Simulation summary

rhombohedral ordered Mg0.5Zn0.5Se (R3m, No. 160), (0001)-plane biaxial strain: -3%; HSE06; calculated smallest direct gap 2.808 eV